Simulation summary

Formula; Symmetry; System; Method; ΔE_ads of undissociated H2 (relaxed and computed with an ML potential) [eV]
Ti5Se4; I4/m; (110) surface; PET-MAD; -0.12
hexagonal Ni2HfSb(10-12); P63/mmc; -; PET-MAD; -0.40
4Hb-TaS2; P63/mmc; (0001) surface; PET-MAD; -0.10
orthorhombic Rh3Zn2Si(010); Cmmm; -; PET-MAD; -0.51